CaCdCu4 (F-43m) | PET-MAD-S 1.6 (machine-learned potential) | longitudinal sound velocity vl (polycrystalline): 4.162 km s⁻¹ | aggregate shear-wave velocity VS: 2.184 km s⁻¹ | Debye temperature (elastic): 292.6 K
Y2GaAl (P4/mmm) | HSE06 | average volume per atom: 23.1 Å^3/atom